First-principles data

crystal & symmetry & case & functional & remark & result \\
\hline
ZnNa$_2$SiSe$_4$ & No. 82 & - & PET-OMAD-S (machine-learned potential) & - & volume 25.2 Å³/atom \\
ordered Ti$_2$BiSb$_{0.5}$As$_{2.5}$ & No. 6 & - & PET-MAD-S 1.6 (machine-learned potential) & - & volume 19.7 Å³/atom \\
Al7P3Bi2Sb2 & R3m & - & DFT (PBEsol) & - & bulk modulus 58 GPa \\
B2 RhMn & - & - & AM05 & - & magnetic moment 2.02 μB/atom \\
AuRbF$_6$ & No. 166 & - & hybrid DFT (HSE06) & - & volume 17.7 Å³/atom \\
Al$_2$FeY & No. 63 & - & PET-OMat-S (machine-learned potential) & - & bulk modulus 83 GPa \\
SnHgCuAuS$_4$ & No. 82 & - & DFT (PBEsol) & - & volume 22.2 Å³/atom \\
Al$_6$CuIr & No. 123 & - & DFT (PBEsol) & - & resistivity at 300 K 13.8 μΩ cm \\
LiGeF3 & R3m & - & DFT (PBEsol) & - & calculated band gap 4.56 eV \\
V$_8$WMn$_3$ & No. 115 & - & SevenNet-0 (machine-learned potential) & - & volume 13.3 Å³/atom \\
Ca4AsPF2 & Pmm2 & - & DFT (LDA) & - & calculated band gap 0.85 eV \\
Fr2CuF5 & P4/mmm & - & DFT (PBEsol) & - & magnetic moment 0.11 μB/atom \\
CaPbSeO6 & P312 & - & SOGGA11 & doubtful: it includes the strain energy of another functional's geometry & formation energy -1.00 eV/atom \\
Cs$_4$FrHBr$_4$ & No. 87 & +1.5% uniaxial strain parallel to [100] & DFT (r2SCAN) & - & volume 47.2 Å³/atom \\
ScZnGaSi & Pmmm & on the lattice of ScZnGaAl & mBEEF & doubtful & mean Fermi velocity 6.395 10⁵ m/s \\
NiNbGe & No. 139 & - & PBEsol+DMFT & - & largest lasting moment of a d shell in the paramagnet 0.117 μB; largest instantaneous moment of a d shell 1.736 μB; mass enhancement of the quasiparticles 1.339 \\